a-InGaZnO$_{4}$ (cooling rate 3 K/ps), O atom (neighbours Ga at 1.83 Å (which has 4 O), Ga at 1.93 Å (5 O), Zn at 2.04 Å (4 O)), quenched, defect-free, sample ID 4, 1 eV broadening applied, energy calibrant: measured ZnO peak by r2SCAN with a full core hole (remark: not checked against measurements; a learned potential made the glass) → O K-edge σ$_{abs}$ at peak 1 of 4 1.17 Mb, O K-edge absorption cross section at the 2nd of 4 peaks 0.87 Mb, O K-edge absorption cross section at the 3rd of 4 peaks 0.87 Mb, O K-edge XAS peak cross-section (peak 4 of 4) 0.38 Mb